First-principles data

- diamond-cubic Ge [No. 227], silicon at a substitutional site paired with hydrogen at an interstitial site, -1 charge state, lattice parameters fixed at experimental values: DFT-r2SCAN (remark: such values missed their lab check; one k-point can split like atoms by about 0.3 eV) ΔEB(Ge 2p) relative to the perfect crystal (initial state, mean of 3 atoms 2.4 Å from the defect centre) -0.47 eV, ΔEB(Ge 2p) relative to the perfect crystal (initial state, mean of 3 atoms 3.0 Å from the defect centre) -0.26 eV, ΔEB(Ge 2p) w.r.t. perfect bulk (initial-state approx., 1 atom, 3.4 Å from defect center) -0.56 eV, ΔEB(Ge 2p) relative to the perfect crystal (initial state, mean of 3 atoms 3.6 Å from the defect centre) -0.18 eV, ΔEB(Ge 2p) relative to the perfect crystal (initial state, mean of 4 atoms 4.2 Å from the defect centre) -0.20 eV, ΔEB(Ge 2p) relative to the perfect crystal (initial state, mean of 3 atoms 5.0 Å from the defect centre) -0.27 eV